{"compound": "FeVO4", "space_group": "Cmcm", "method": "DFT-r2SCAN", "remark": "not the ground state", "longest distance from V to its first shell of neighbours [Å]": 1.778}
{"compound": "S₄SnV", "space_group": "P2/m", "system": "ε_biax = -3% in the (100) plane", "method": "PBE+D3(BJ)", "longest distance from V to its first shell of neighbours [Å]": 2.378, "strain normal to the (100) plane [%]": 3.398}